DFT (r2SCAN) predicts that the coincidence interface of Mo(110) with N-terminated wurtzite AlN(000-1) (6:5 lattice match, 19.5° rotation, strains of 1.4% and -0.6% in AlN) (remark: an idealized interface) has a minimum interfacial Mo-Al distance of 2.73 angstrom and a minimum interfacial Mo-N distance of 2.14 angstrom.
ωB97X-D3(BJ) predicts that gaseous Si(iPr)Cl3 (name: trichloro(isopropyl)silane) has a zero-point vibrational energy (ZPVE) of 2.738 eV.
DFT (r2SCAN) gives O diffusion along the Σ3 (110) twist grain boundary in bcc Mo (remark: this method missed its lab check) a ΔE$_{seg}$ (reference: most stable solute site in bulk Mo, negative = segregation favored) of -1.52 eV.
HSE06-D3(BJ)//r2SCAN+rVV10 gives bis(ethylcyclopentadienyl)ruthenium adsorbed on a full inhibitor layer of HCOOH (bound by HCOOH + NH2* → CHO2* + NH3; 4.3 per nm²), less one molecule per cell, on a-Si$_3$N$_4$ with 4.3 NH$_2$/nm² and 4.3 NH/nm² (simulation cell cross-section 1.16 nm²) (remark: not checked against measurements; crowded by its periodic images; one patch of a glass that a learned potential made; the slab has a lower form) a molecular adsorption energy, E(surface + molecule) − E(surface) − E(molecule) of -1.11 eV.